First-principles data

A (10-10) slab of bcc V (11.1 Å film) was studied in rev-vdW-DF2, where its electron work function equals 4.16 eV. As measured, V (bcc, Im-3m) has a work function of 4.3 eV (photoelectric emission).
Fe2PdTi3 (space group No. 123) was studied in DFT (r2SCAN), where its N(E) within ~0.2 eV of E_F equals 0.531 states/eV per atom.